We ran DFT-LDA on dicobalt boride [I4/mcm] (spin polarisation off) and found that its electronic density of states near the Fermi level (within about 0.4 eV) is 1.559 states/eV per atom.